Calculated properties

ordered Mg₀.₇₅Hg₀.₂₅F₂ [C2/m] by SevenNet-l3i5 (machine-learned potential) → formation energy from the elements -3.01 eV/atom
Mg₃O₂Se [P-3m1] by r2SCAN → formation energy from the elements -2.15 eV/atom
Cd₇S₄Se₃ [R3m] by optB88-vdW → formation energy from the elements -0.71 eV/atom
PbZnSeTe [P3m1] by WC → formation energy from the elements -0.28 eV/atom
hexagonal WSi2 [P6222] by PBEsol → formation energy from the elements -0.38 eV/atom [experimental value: WSi2 (I4/mmm): formation enthalpy -22.2 kcal/mol (298 K, listed as formation energy)]
MgSnO2 [P4mm] by PBE+D3(BJ) → formation energy from the elements -1.81 eV/atom
HfZr2TiSi8 [Amm2] by LAK (remark: doubtful: it includes the strain energy of another functional's geometry) → formation energy from the elements -0.47 eV/atom
CdMg₂Sb₂ [P-3m1] by r2SCAN (remark: doubtful: it includes the strain energy of another functional's geometry) → formation energy from the elements -0.29 eV/atom
Mg₂Ni₃Ga [R-3m] by SevenNet-l3i5 (machine-learned potential) → formation energy from the elements -0.37 eV/atom
InAu₃ [Fm-3m] by PET-MAD-S 1.6 (machine-learned potential) → formation energy from the elements -0.08 eV/atom
MgZrTa₂O₈ [Cm] by PBEsol (remark: doubtful: it includes the strain energy of another functional's geometry) → formation energy from the elements -2.97 eV/atom
HfTi₂VO₈ [P2] by LDA → formation energy from the elements -3.27 eV/atom
HfVCN [R3m] by PET-MAD-S 1.6 (machine-learned potential) → formation energy from the elements -1.22 eV/atom
PdAgCuIn [P3m1] by r2SCAN (remark: doubtful: it includes the strain energy of another functional's geometry) → formation energy from the elements -0.02 eV/atom
FeNiGeSi [P2₁] by WC (remark: doubtful: it includes the strain energy of another functional's geometry) → formation energy from the elements -0.40 eV/atom
TiRuP [P-62m] by PBEsol → formation energy from the elements -1.09 eV/atom